Simulation summary

Calculations on monoclinic Sn3Si4C5Ge2 [Cm] with GGA-PBEsol yield a unit cell dimension a of 13.25 Å, a cell parameter along the b axis of 3.167 Å, a cell length c of 10.06 Å, a density of 5.303 g cm⁻³, a mean nearest-neighbor separation of 2.037 Å and a β (conventional cell) of 91.96 °.